SrCu₂SnSb₂ in P3̄m1, Te on the Sb site (TeSb), substituted fraction x = 1/8
functional: r2SCAN meta-GGA
substitution energy: -0.3 eV

La₅Ru₂Zn in Fmmm, Hf on the La site (HfLa) (3-fold site), substituted fraction x = 1/20
functional: r2SCAN meta-GGA
substitution energy: 0.6 eV

Zr₂PdNi₃In₂ in P4̄m2, Y on the Zr site (YZr), substituted fraction x = 1/8
functional: PET-MAD-S 1.6 (machine-learned potential)
substitution energy: 0.0 eV

Ga₂Al₄AsSb₅ in Pmm2, Pb on the Ga site (PbGa), substituted fraction x = 1/8
functional: DFT (PBEsol)
remark: doubtful
substitution energy: 1.1 eV

Y₂HfN₃ in P3̄m1, Sn on the Hf site (SnHf), substituted fraction x = 1/4
functional: HSE06 hybrid DFT
substitution energy: 6.1 eV

Pd₅Sn₇ in I4mm, As on the Sn site (AsSn) (site 2 of 3), substituted fraction x = 1/21
functional: HSE06 hybrid DFT
substitution energy: 0.5 eV

Ta2NbMo2S10 in P1, N substituting for S (site 5 of 10), 1 in 20
functional: rVV10
substitution energy: 1.3 eV

ThTl2Au2Te4 in C2/m, Cd substituting for Tl, 1 in 8
functional: DFT (PBEsol)
substitution energy: 0.6 eV

CZSiS (Cu₂ZnSiS₄) in Pmn2₁, In on the Zn site (InZn), substituted fraction x = 1/4
functional: DFT (PBEsol)
substitution energy: 1.6 eV

calcium diantimonide (CaSb₂) in Fddd, Bi on the Sb site (BiSb) (next to 4 Ca and 8 Sb), substituted fraction x = 1/16
functional: HSE06 hybrid DFT
remark: doubtful: the cells may differ in a second way, such as a distortion that only some of them made, so their differences needn't come from the stated change
substitution energy: 0.1 eV

CaCo2P2 in P3221, Cu substituting for Co (site 2 of 2), 1 in 12
functional: DFT (PBEsol)
substitution energy: 1.7 eV

Ca₅As₃ in P6₃/mcm, Ta on the Ca site (TaCa) (14-fold site), substituted fraction x = 1/20
functional: vdW-DF-cx
remark: doubtful: it includes the strain energy of another functional's geometry
substitution energy: 4.0 eV

Ti₆Ga₂C in P4/mmm, W on the Ti site (WTi) (12-fold site), substituted fraction x = 1/24
functional: SG4
remark: doubtful: it includes the strain energy of another functional's geometry
substitution energy: 0.5 eV

ZrRhNiIn in F4̄3m, Ag on the In site (AgIn), substituted fraction x = 1/8
functional: r2SCAN+rVV10
substitution energy: 1.2 eV

La₄SnAsS₂ in P2/m, P on the As site (PAs), substituted fraction x = 1/4
functional: r2SCAN meta-GGA
substitution energy: 0.0 eV

wurtzite GaP in P63mc, B substituting for Ga, 1 in 18
functional: r2SCAN+rVV10
substitution energy: 1.2 eV